metal–ferroelectric–metal stack (P4mm BaTiO₃ (001) film, RuAl (001) electrodes with Ru termination, short-circuited), thickness 17 cation planes, terminated by BaO, RuAl in the CsCl structure strained to match the ferroelectric, abrupt junctions, single-domain state; r2SCAN+rVV10 (remark: not checked against measurements; the electrode is strained by up to 5.9%; carriers spilled into the film in r2SCAN+rVV10, so barriers and fields reflect a pinned band edge, not the interface); out-of-plane electric field in the film (negative if it opposes the polarization) -0.7 MV/cm
ferroelectric ZrO₂ (space group Pca2_1) doped with lanthanum at 12.5% of the cation sites in clusters of neighboring atoms and compensated by vacancies at 3.12% of the oxygen sites, stress-free Zr₂₈La₄O₆₂ cell, monodomain, 1 = long axis, 3 = polarization direction with fluorite as the nonpolar reference; DFT (PBEsol) (remark: not checked against measurements; the polar phase is strongly distorted); elastic constant C11 285 GPa; elastic constant C22 355 GPa; elastic constant C33 356 GPa; elastic constant C23 131 GPa; elastic constant C13 99 GPa; elastic constant C12 120 GPa
Al(CH2CHCH2)(C2H5)2 adsorbed on Al/Ir-terminated IrAl(110); optB88-vdW//rev-vdW-DF2 (remark: the same calculation in rev-vdW-DF2 missed its lab check); adsorption energy (negative if bound) -2.77 eV; formation energy (against Al(s), CH4(g) and H2(g)) 3.16 eV
F_i in a-In-Ga-Zn-O (In:Ga:Zn = 3:1:2), fluoride site in the -1 state, F–cation distances 1.99 Å (Ga) and 2.28 Å (In), E_F at the CB edge, ref. ½F₂; r2SCAN meta-GGA (remark: a learned potential made the glass; not checked against measurements; one site in one model); formation energy (charge -1) -2.90 eV
the gas-phase dissociative ionization e⁻ + InEt2Cl → InEtCl + C2H5⁺ + 2 e⁻; CCSD(T)//ωB97X-D3(BJ) (remark: not checked against measurements); thermochemical threshold energy at 0 K 10.52 eV
an isolated pair of neutral He and F atoms, lowest electronic state found, classical scattering by the repulsive part of the potential, by centre-of-mass energy; scalar-relativistic Hartree-Fock (remark: not checked against measurements); momentum-transfer cross section (at 100 eV) 0.597 Å²; momentum-transfer cross section (at 300 eV) 0.272 Å²; momentum-transfer cross section (at 1000 eV) 0.0912 Å²; momentum-transfer cross section (at 3000 eV) 0.0245 Å²
clean (110) facet of Mo, MoO2Cl2 adsorbed on a full inhibitor layer of acetylacetone (enol) (bound by Hacac → C5H7O2* + ½ H2; 3.3 per nm²), less one molecule per cell,, 1.54 nm² supercell; transition-state theory on rev-vdW-DF2//r2SCAN+rVV10 (remark: not checked against measurements; its electronic state is in doubt; with estimated vibrations); Arrhenius activation energy of molecular desorption (400 °C) 2.69 eV; log10 of the rate constant of molecular desorption in s⁻¹ (250 °C) -7.8; log10 of the rate constant of molecular desorption in s⁻¹ (400 °C) -2.0; log10 of the rate constant of molecular desorption in s⁻¹ (550 °C) 1.7
(10-14) surface of MgCl₂, reaction Mg* + Cl* + H(Me2amd)(g) → Mg(Me2amd)* + HCl(g) (Me2amd = N,N'-dimethylacetamidinate) at a top Mg atom (originally bonded to 5 Cl), 1.56 nm² surface cell; ωB97M-V//r2SCAN+rVV10 (remark: not checked against measurements); reaction energy of the ligand's uptake 0.33 eV
AlBr3 adsorbed on Al-terminated Al3Ta(110); detailed balance with unit sticking on r2SCAN+rVV10//rev-vdW-DF2 (remark: the same calculation in rev-vdW-DF2 missed its lab check on binding energies); log10 of the desorption rate constant in s⁻¹ (200 °C) -9.4; log10 of the desorption rate constant in s⁻¹ (300 °C) -4.9; log10 of the desorption rate constant in s⁻¹ (400 °C) -1.7
amorphous In-Ga-Zn oxide (In:Ga:Zn = 2:3:1), O atom (bonded to 2 Ga and 1 Zn; to 1 In, 2 Ga and 1 Zn without the defect; 3.45 Å from the defect) at interstitial H (charge +1; as a hydroxyl; nearest metals Ga at 2.6 Å, Zn at 2.6 Å, Ga at 2.6 Å, Ga at 2.9 Å and Ga at 3.3 Å); LAK on r2SCAN geometries (remark: such values missed their lab check; a learned potential made the glass); quadrupole coupling C_Q of ¹⁷O 4.80 MHz
cubic C [Fd-3m], Tl_C at the ISF on the (111) plane, charge state -1; PBEsol on r2SCAN geometries (remark: not checked against measurements); segregation energy (on the site nearest the fault plane, negative if bound) -1.063 eV
supported cluster of 6 tungsten atoms on bare β-Si₃N₄(0001), not reacted with the substrate; rev-vdW-DF2 (remark: the same calculation in r2SCAN+rVV10 missed its lab check; rests on an intact structure that is metastable against reacting with the surface; the surface is metastable, as it has a lower form; the flat form isn't level); energy of the heaped or upright form less the flat-lying form -0.31 eV
gallium zinc oxide (amorphous, 1 Ga per 2 Zn), O atom (bonded to 1 Ga and 3 Zn; 3.72 Å from the defect) at interstitial H (charge -1; as H on metal; nearest metals Zn at 1.6 Å, Zn at 1.7 Å, Zn at 2.9 Å, Ga at 3.0 Å and Zn at 3.2 Å); HSE06 on r2SCAN geometries (remark: such values missed their lab check; a learned potential made the glass; usually not the lowest form at this charge); quadrupole coupling C_Q of ¹⁷O -1.82 MHz
Pca2₁ HfO₂, (101) thin film under +1% biaxial strain; DFT (PBEsol) (remark: not checked against measurements); lattice constant a 5.232 Å; lattice constant b 5.068 Å; lattice constant c 5.046 Å
SiH₃F(a) → SiH₂F(a) + H(a) on the Si-terminated (10-12) face of TaSi₂; RPBE//rev-vdW-DF2; activation barrier from the adsorbed reactant 0.08 eV; energy of the transition state relative to the gas-phase reactant -0.25 eV
reaction Cu(acac)* + O* → Cu* + CH3C(O)2CHC(CH3)O* on Cu(111), acac: acetylacetonate; rev-vdW-DF2 (remark: the saddle is only one stage's, and another may be higher; DFT didn't follow the whole path); Cu-O distance in the transition state (breaking bond) 2.64 Å; C-O distance in the transition state (forming bond) 1.43 Å; magnitude of the transition state's imaginary frequency (rigid slab) 45 cm-1; net Bader charge on the adsorbate in the transition state -1.45 e; zero-point correction to the forward barrier -0.02 eV
the gas-phase dissociative ionization e⁻ + RuOI2 → RuI2⁺ + O + 2 e⁻; ωB97M-V//ωB97X-D3(BJ) (remark: not checked against measurements; a ground state's spin is unsure); thermochemical threshold energy at 0 K 13.26 eV
rhombohedral YOF, H_O center; DD-RSH-CAM (remark: this charge state isn't settled); distance from the H atom to its nearest neighbour, Y (charge -2) 2.22 Å; displacement of the H atom from the lattice site (charge -2) 1.82 Å; distance from the H atom to its nearest neighbour, Y (charge -3) 2.21 Å; displacement of the H atom from the lattice site (charge -3) 1.80 Å
cubic BN [F-43m], extrinsic (extra-plane) stacking fault on (111); LDA on r2SCAN geometries; step in an electron's potential energy across the fault (going towards the cation face) 0.073 eV
amorphous Al2O3 with 7.2 OH per nm², 3-hexyne adsorbed, 1.11 nm² cell; transition-state theory on r2SCAN+rVV10 (remark: not checked against measurements; includes a surface proton's move; one patch of a glass that a learned potential made; the slab has a lower form); Arrhenius activation energy of molecular desorption (250 °C) 0.72 eV; log10 of the prefactor of molecular desorption in s⁻¹ (250 °C) 16.9; log10 of the rate constant of molecular desorption in s⁻¹ (150 °C) 8.3; log10 of the rate constant of molecular desorption in s⁻¹ (250 °C) 10.0; log10 of the rate constant of molecular desorption in s⁻¹ (350 °C) 11.1; log10 of the rate constant of molecular desorption in s⁻¹ (450 °C) 11.8
H-covered Si(100)-p(2×1) with all dimers doubly occupied (one H per dimer Si), S atom (in F4S, which has no bond to the surface; bonded to 4 F) of reacted SF6 (split into F4S (with no bond to the surface) and 2 × F (on Si)), 0.85 nm⁻² coverage; HSE06 ΔSCF on r2SCAN+rVV10 geometries (remark: its lab check passed, but had no case like this; other products may be lower; less sure, as electrons probably drifted into a level that the hole pulls down; a charge-transfer final state, so the main line may lie higher); core-level S 2p3/2 binding energy (from the vacuum level of the adsorbate-free surface, calibrated to one measured line) 174.65 eV
trigonal Ta₂N [P-31m], chlorine hopping between interstitial positions, in its equilibrium configuration Cl kicks out a host N atom and occupies its site; PBEsol on rescaled r2SCAN geometries (remark: not checked against measurements; the lowest interstitial has a host atom off its site, which may take a high barrier to reach; the small cell strains the saddle, raising its energy; reaching this path from the most stable site may cost more); migration barrier for diffusion in three dimensions (without zero-point energy) 2.25 eV; migration barrier for diffusion in three dimensions (with zero-point energy from r2SCAN) 2.24 eV
wz-AlN:Zn,Zr with 4.17% Zn and 4.17% Zr as percentages of all cation sites, zero stress, single Al₄₄Zn₂Zr₂N₄₈ SQS, homogeneous polarization switching via the nonpolar h-BN-like phase; DFT (PBEsol) (remark: the same calculation in r2SCAN+rVV10 missed its lab check; real films switch at far lower fields); intrinsic coercive field from the path's steepest slope (forward) 24.1 MV/cm; intrinsic coercive field from the path's steepest slope (backward) 24.2 MV/cm
cubic GaN [F-43m], Sc_Ga at the ISF on the (111) plane, charge state 0; r2SCAN meta-GGA; Bader charge of Sc (on the site nearest the fault plane) 1.90 e; distance from Sc to its nearest atom (on the site nearest the fault plane) 2.056 Å; Bader charge of Sc (far from the fault) 1.89 e; distance from Sc to its nearest atom (far from the fault) 2.054 Å; relaxation volume (far from the fault) 5.8 Å³